r²SCAN gives a substitutional Mn impurity at the vanadium site in A15 V3Si (1 in 24) a substitution energy of 0.04 eV.
PET-MAD-S 1.6 (machine-learned potential) gives I substituting for S in CdZnSSe in P3m1 (1 in 9) a substitution energy of 0.72 eV.
DFT-LDA predicts that Bi substituting for Te in vacancy-ordered double perovskite Cs2TeCl6 in Fm-3m (1 in 4) (remark: doubtful: it includes the strain energy of another functional's geometry) has a substitution energy of -0.28 eV.
PBE+D3(BJ) gives a substitutional Bi impurity at the Ge site (site 6 of 6) in trigonal Ge3C in P3m1, trigonal (1 in 24) a substitution energy of 1.84 eV.
PBE+D3(BJ) gives a substitutional Sb impurity at the Se site in trigonal ordered Cd0.5Hg0.5S0.5Se0.5 in P3m1, trigonal (1 in 9) (remark: doubtful: it includes the strain energy of another functional's geometry) a substitution energy of 2.02 eV.
GGA-PBEsol predicts that a substitutional Sr impurity at the La site (8-fold site) in hexagonal La5Pb3 in P63/mcm, hexagonal (1 in 20) (remark: doubtful: it includes the strain energy of another functional's geometry) has a substitution energy of -0.02 eV.
GGA-PBEsol predicts that a substitutional Zr impurity at the Hf site in a sheet of ordered Hf0.5Ti0.5Se2 (1 in 6) has a substitution energy of -0.04 eV.
PET-OMAD-S (machine-learned potential) gives a substitutional Te impurity at the Sb site (next to 2 Al and 2 Ga) in monoclinic ordered Ga0.75Al0.25P0.5Sb0.5 in Cm, monoclinic (1 in 8) a substitution energy of -0.37 eV.
PET-OMAD-S (machine-learned potential) predicts that P substituting for As (site 2 of 2) in Ga5As4Bi in Cm (1 in 12) has a substitution energy of -0.11 eV.
r²SCAN gives a substitutional Ga impurity at the Si site (site 2 of 2) in rhombohedral Ge5Si in R3, rhombohedral (1 in 4) (remark: doubtful: it includes the strain energy of another functional's geometry) a substitution energy of 0.04 eV.
GGA-PBEsol predicts that a substitutional B impurity at the Si site (site 1 of 2) in monoclinic ordered Si0.75Ge0.25O2 in C2, monoclinic (1 in 12) has a substitution energy of 4.07 eV.
SevenNet-l3i5 (machine-learned potential) gives a substitutional Cu impurity at the Li site in tetragonal Li2FeCoP2 in P-4m2, tetragonal (1 in 8) a substitution energy of 0.93 eV.
GGA-PBE gives a substitutional N impurity at the O site in rhombohedral InCu3O2 in R-3m, rhombohedral (1 in 8) (remark: doubtful: it includes the strain energy of another functional's geometry) a substitution energy of 2.29 eV.
GGA-PBE predicts that Al substituting for In in AuInGa in F-43m (1 in 8) (remark: doubtful: it includes the strain energy of another functional's geometry) has a substitution energy of -0.37 eV.
r²SCAN predicts that a substitutional Cd impurity at the Al site in zinc-blende AlP in F-43m, cubic (1 in 16) (remark: doubtful: it includes the strain energy of another functional's geometry) has a substitution energy of 2.31 eV.
PBEsol+D3 gives a substitutional Ga impurity at the Zn site (next to 1 Se and 3 Te) in triclinic ordered Cd0.5Zn0.5Se0.5Te0.5 in P1, triclinic (1 in 6) (remark: doubtful: it includes the strain energy of another functional's geometry) a substitution energy of 0.50 eV.
r2SCAN+rVV10 predicts that a substitutional Si impurity at the N site (site 2 of 2) in hexagonal BN in P-6m2, hexagonal (1 in 18) (remark: doubtful: it includes the strain energy of another functional's geometry) has a substitution energy of 8.89 eV.
PET-MAD-S 1.6 (machine-learned potential) gives a substitutional Br impurity at the Te site (site 2 of 6) in trigonal ordered Hf0.5Zr0.5Se0.5Te1.5 in P3m1, trigonal (1 in 18) (remark: doubtful: it includes the strain energy of another functional's geometry) a substitution energy of -0.93 eV.
GGA-PBEsol predicts that a substitutional Hg impurity at the Au site (next to 1 Au, 4 Cu and 5 In) in tetragonal Au3CuIn2 in P4mm, tetragonal (1 in 12) has a substitution energy of 0.52 eV.
DFT-LDA gives a substitutional Sb impurity at the Si site (site 2 of 5) in monoclinic GeSi5 in C2/m, monoclinic (1 in 30) (remark: doubtful: it includes the strain energy of another functional's geometry) a substitution energy of 0.82 eV.
GGA-PBE predicts that a substitutional Pt impurity at the Ni site in cubic NbNiSi in F-43m, cubic (1 in 8) (remark: doubtful: it includes the strain energy of another functional's geometry) has a substitution energy of -0.22 eV.
GGA-PBEsol predicts that substitutional B in a sheet of C (1 in 32) has a substitution energy of 1.23 eV.
GGA-PBEsol gives Pb substituting for Si in LaAlSi in I41md (1 in 10) a substitution energy of 1.10 eV.
MACE-MPA-0 (machine-learned potential) predicts that a substitutional Bi impurity at the Sn site in monoclinic SnSi5 in P2/m, monoclinic (1 in 4) has a substitution energy of 0.71 eV.
GGA-PBEsol gives Se substituting for N in Ca4In2N in I41/amd (1 in 4) a substitution energy of -0.28 eV.
r²SCAN predicts that a substitutional Bi impurity at the Ti site in B1 TiC (1 in 16) (remark: doubtful: it includes the strain energy of another functional's geometry) has a substitution energy of 9.49 eV.
GGA-PBE predicts that a substitutional P impurity at the O site (site 2 of 7) in triclinic ScInSiGeO7 in P1, triclinic (1 in 21) has a substitution energy of 5.12 eV.
PET-OMat-S+D3(BJ) (machine-learned potential) gives a substitutional Ti impurity at the Nb site in orthorhombic ordered K0.5Na0.5Ta0.5Nb0.5O3 in Pmmm, orthorhombic (1 in 4) a substitution energy of 0.30 eV.
TPSS gives a substitutional Si impurity at the Ga site (6-fold site) in orthorhombic ordered MgGa1.5Al0.5O4 in Imm2, orthorhombic (1 in 6) (remark: doubtful: it includes the strain energy of another functional's geometry) a substitution energy of 0.03 eV.
DFT-LDA predicts that a substitutional Au impurity at the Hg site (next to 3 S and 1 Te) in rhombohedral ordered HgS0.5Te0.5 in R3m, rhombohedral (1 in 14) has a substitution energy of 0.65 eV.
r2SCAN+rVV10 gives a substitutional O impurity at the N site (site 4 of 4) in monoclinic HfTi2N3 in P2/m, monoclinic (1 in 12) a substitution energy of -1.40 eV.
PW91 predicts that a substitutional N impurity at the O site (next to 2 Nb and 1 Ru) in orthorhombic RuNbO4 in Cmmm, orthorhombic (1 in 16) (remark: doubtful: it includes the strain energy of another functional's geometry) has a substitution energy of 2.49 eV.